single zinc adatom on a bare TiN(100) surface by RPBE (remark: the same calculation in r2SCAN+rVV10 missed its lab check on metal adatoms; the program warned about an electronic state) => ΔE_ads from the free atom (negative = exothermic) -0.026 eV
a single Ru adatom on two layers of pseudomorphic Ni on Cu(100) by RPBE (remark: the same calculation in r2SCAN+rVV10 missed its lab check on metal adatoms; the added element's arrangement is assumed) => ΔE_ads from the free atom (negative = exothermic) -4.577 eV